Relaxed structures from a DFT study of perovskite CaTiO3 with 1 In for Ti and 1 Ta for Ti in 8 formula units; lowest arrangement found, stress-free

They can include metastable forms, forms that only their symmetry keeps from distorting, and reference structures, such as a clean host or a free molecule. Many lattices were held, and may come from another functional. Learned potentials proposed many of the starting structures, and made any amorphous part.

A crystal, started in the perovskite structure (8 Ca, 1 In, 24 O, 1 Ta and 6 Ti atoms), relaxed in PBEsol with the lattice free:
40
Lattice="7.7028 0.0969 0.0138 0.0968 7.728 0.006 0.0138 0.006 7.6628" pbc="T T T"
O 6.197 1.808 0.027
O 1.762 2.441 0.026
O 5.625 6.204 0.034
Ca 3.828 3.723 0.078
Ca 7.477 3.844 0.051
O 2.525 5.536 0.137
Ca 3.75 7.583 0.071
Ca 7.593 7.606 0.062
O 3.91 1.663 1.612
O 0.093 5.48 1.557
O 1.736 7.745 1.561
O 5.553 3.914 1.662
Ti 5.765 1.998 1.887
Ti 1.938 5.902 1.904
Ti 5.824 5.896 1.923
Ti 1.933 2.046 1.956
O 6.205 7.8 2.209
O 0.066 2.22 2.252
O 2.311 3.825 2.32
O 3.983 6.151 2.282
O 1.543 6.075 3.738
Ca 0.105 0.215 3.761
Ca 4.127 0.173 3.81
O 2.18 1.443 3.841
Ca 0.259 4.064 3.797
Ca 4.135 4.189 3.817
O 6.132 5.52 3.826
O 5.452 2.181 3.856
O 2.426 3.776 5.313
O 0.045 2.295 5.418
O 4.067 6.221 5.383
O 6.297 7.797 5.485
Ti 5.796 2.077 5.736
Ti 5.908 5.962 5.725
Ta 1.972 1.948 5.761
In 2.024 5.809 5.773
O 5.476 3.876 6.048
O 3.917 1.576 6.096
O 7.691 5.445 6.114
O 1.557 0.11 6.236

A crystal, started in the perovskite structure (8 Ca, 1 In, 24 O, 1 Ta and 6 Ti atoms), relaxed in r2SCAN+rVV10 with the lattice free:
40
Lattice="7.7054 0.0871 0.0111 0.087 7.7299 0.0049 0.0111 0.0049 7.6747" pbc="T T T"
O 6.187 1.805 0.023
O 1.762 2.431 0.021
Ca 7.491 3.84 0.049
O 5.615 6.185 0.033
Ca 3.831 3.734 0.075
O 2.493 5.535 0.13
Ca 3.753 7.586 0.063
Ca 7.595 7.601 0.055
O 3.907 1.662 1.618
O 0.081 5.485 1.571
O 1.731 7.746 1.563
O 5.552 3.91 1.671
Ti 5.775 1.991 1.895
Ti 1.948 5.897 1.91
Ti 5.828 5.883 1.925
Ti 1.94 2.034 1.955
O 0.06 2.218 2.246
O 6.191 7.794 2.202
O 2.301 3.822 2.314
O 3.97 6.141 2.278
O 1.549 6.074 3.742
Ca 0.099 0.2 3.773
Ca 4.119 0.161 3.814
O 2.174 1.451 3.846
Ca 0.245 4.058 3.799
Ca 4.124 4.174 3.821
O 6.124 5.529 3.832
O 5.456 2.173 3.858
O 2.413 3.777 5.328
O 0.04 2.298 5.431
O 4.054 6.218 5.403
O 6.282 7.793 5.501
Ti 5.798 2.064 5.747
Ti 5.896 5.946 5.738
Ta 1.969 1.948 5.768
In 2.014 5.808 5.777
O 5.471 3.872 6.045
O 3.911 1.574 6.095
O 7.686 5.449 6.117
O 1.554 0.108 6.225

A crystal, started in the perovskite structure (8 Ca, 1 In, 24 O, 1 Ta and 6 Ti atoms), relaxed in LDA with the lattice free:
40
Lattice="7.6241 0.1054 0.0112 0.1055 7.6381 0.0061 0.0112 0.0062 7.5894" pbc="T T T"
O 6.141 1.796 0.018
O 1.738 2.433 0.023
O 5.566 6.151 0.03
Ca 3.798 3.663 0.074
Ca 7.404 3.802 0.052
O 2.509 5.467 0.131
Ca 3.716 7.495 0.073
Ca 7.521 7.505 0.06
O 1.613 0.029 1.53
O 0.088 5.412 1.541
O 3.859 1.65 1.584
O 5.488 3.885 1.635
Ti 1.944 1.998 1.929
Ti 5.742 1.984 1.891
Ti 1.96 5.817 1.896
Ti 5.792 5.817 1.907
O 0.052 2.203 2.234
O 6.15 7.721 2.192
O 2.288 3.795 2.3
O 3.933 6.094 2.266
Ca 0.106 0.219 3.727
O 1.513 6.015 3.702
Ca 4.106 0.18 3.771
O 2.163 1.417 3.797
O 5.382 2.174 3.81
Ca 0.277 4.019 3.755
Ca 4.102 4.147 3.775
O 6.074 5.46 3.788
O 2.403 3.743 5.236
O 4.023 6.171 5.324
O 6.131 0.089 5.415
O 7.662 2.385 5.359
Ta 1.955 1.93 5.705
Ti 5.751 2.038 5.692
In 2.009 5.746 5.714
Ti 5.841 5.871 5.685
O 5.417 3.856 5.991
O 3.879 1.566 6.051
O 7.619 5.397 6.069
O 1.526 0.111 6.186
